Calculated properties

r2SCAN+D3(BJ)-ATM gives substitutional P on the Se site (site 5 of 5) in Ta2Pt2Se5Te3 in P3m1 (1/20 substitution) a density of states within about 0.4 eV of the Fermi energy of 0.381 states/eV per atom.
PBE0@PBE predicts that the Li2SiO3(110) surface in Cmc21 (9.3 Å thick film) has an electron affinity χ of 0.86 eV.
DFT-r2SCAN gives a sheet of HfZrS2Te2 an ionization potential of 5.18 eV.
DFT-PBEsol predicts that a neutral vacant O site (site 4 of 6) in Sc3ZrO6 in P21/m (40-atom cell, chemical potentials of the pure elements) has a defect formation enthalpy ΔHf of 6.01 eV.